Computed values

r2SCAN+rVV10 run on initially clean m-HfO2(-111) after O → 2 F exchange at 6.9 O sites per nm², simulation cell with a 1.31 nm² cross-section parallel to the surface finished: mean Bader charge per added fluorine atom bonded to 2 Hf = -0.74 e, d(F-Hf), mean for added F bonded to 2 Hf = 2.127 Å
r2SCAN+rVV10 run on initially bare Si(111), with adatoms and rest atoms (2×2), after adsorbing 1.3 H per nm², 1.53 nm² cell finished: mean Bader charge per added hydrogen atom bonded to 1 Si = -0.66 e, d(H-Si), mean for added H bonded to 1 Si = 1.494 Å